Measurements on Fe2B (I4/mcm) find a saturation moment per atom of 1.27 μB (extrapolated to 0 K). At the LDA level, diiron boride in I4/mcm, No. 140 (remark: doubtful) shows a magnetic moment of 0.7 μB per atom.
At the r²SCAN level, MnFePtNi in Pmm2, No. 25 (-1.5% biaxial strain in the (001) plane) shows a magnetic moment of 0.0 μB per atom.
At the vdW-DF-C09 level, MgNiTi2O6 in R3, No. 146 (at 5 GPa) shows a magnetic moment of 0.2 μB per atom.
At the PBEsol level, Ca3Cu2FeO6 in P4/mmm, No. 123 (+1% biaxial strain in the (001) plane) shows a magnetic moment of 0.3 μB per atom.
According to HSE06, Bi2Mn2O3Se2 in I4/mmm, No. 139 (remark: not the ground state) has a magnetic moment of 1.1 μB per atom.
According to PBE, ReSSe in Imm2, No. 44 has a magnetic moment of 0.1 μB per atom.
According to r²SCAN, CdPb3Cu2O6 in P4mm, No. 99 has a magnetic moment of 0.0 μB per atom.
At the PBE+U level, Eu3TiO5 in I4/mcm, No. 140 shows a magnetic moment of 2.3 μB per atom.